Simulation summary

Calculations on gaseous RuF2(CO)4 (name: tetracarbonyldifluororuthenium) with ωB97M-V//ωB97X-D3(BJ) yield a ⟨r²⟩^(1/2) of the extra electron's orbital in the dissociated anion of 1.8 Å.